First-principles data

compound  space group  system  theory  remark  result
HfZrC2  Pmmn  -  HSE06  -  density of states within about 0.2 eV of the Fermi level 0.086 states/eV per atom
ReVP2  P-3m1  -  HSEsol  -  density of states within about 0.2 eV of the Fermi level 0.376 states/eV per atom; mean Fermi velocity 5.705 10⁵ m/s
RhYP  P-62m  -  PBEsol  -  density of states within about 0.2 eV of the Fermi level 0.690 states/eV per atom; shear modulus (Hill average) 57.71 GPa; Young's modulus (Hill average) 154.1 GPa; elastic constant C11 203.3 GPa; elastic constant C12 113.4 GPa; elastic constant C13 135.0 GPa
LaCa2P2  R-3m  -  HSE12  -  density of states within about 0.2 eV of the Fermi level 0.190 states/eV per atom
Zr3N  P6322  -  TM  doubtful: the average over energy may be far from the value at the Fermi level itself, and can even change the other way  density of states within about 0.2 eV of the Fermi level 0.622 states/eV per atom
InAu4Lu  Cmmm  -  r²SCAN+SOC  -  density of states within about 0.2 eV of the Fermi level 0.320 states/eV per atom
LiZrHf2N  P4/mmm  -  LDA  -  density of states within about 0.2 eV of the Fermi level 0.550 states/eV per atom
Co2YGe2  I4/mmm  (001)-plane biaxial strain: -1.5%  LDA  -  density of states within about 0.2 eV of the Fermi level 0.542 states/eV per atom; energy relative to the unstrained cell 4.880 meV/atom; mean in-plane stress, positive in tension -3.649 GPa
AuPt4  I4/m  -  PBEsol  -  density of states within about 0.2 eV of the Fermi level 1.452 states/eV per atom
RhIrW2  Pmm2  -  mBEEF  -  density of states within about 0.2 eV of the Fermi level 0.626 states/eV per atom; mean Fermi velocity 5.668 10⁵ m/s
Pt2Ti2Sr  I4/mmm  at the lattice parameters of SrZr2Pt2  HSE12s  -  density of states within about 0.2 eV of the Fermi level 0.635 states/eV per atom
Fe2Sr2OSe2F2  I4/mmm  at 12 GPa  r²SCAN-L  -  density of states within about 0.2 eV of the Fermi level 0.405 states/eV per atom; spin polarisation near the Fermi level 31.09 %; largest spin moment on one atom 3.223 μB
InAgAuMg  F-43m  at the lattice parameters of MgIrAgIn  AM05  -  density of states within about 0.2 eV of the Fermi level 0.204 states/eV per atom; mean Fermi velocity 13.89 10⁵ m/s
ordered SnS0.2Se0.6Te0.2  R3m  at the lattice parameters of Ge5SSe3Te  PBEsol  -  density of states within about 0.2 eV of the Fermi level 0.124 states/eV per atom
ordered Ta0.5Nb0.5Co3  Fm-3m  (110)-plane biaxial strain: +3%  r2SCAN  -  density of states within about 0.2 eV of the Fermi level 0.781 states/eV per atom; energy relative to the unstrained cell 33.67 meV/atom; mean in-plane stress, positive in tension 14.57 GPa
Co2LiP2  I4/mmm  at the lattice parameters of MgCo2P2  WC  -  density of states within about 0.2 eV of the Fermi level 0.596 states/eV per atom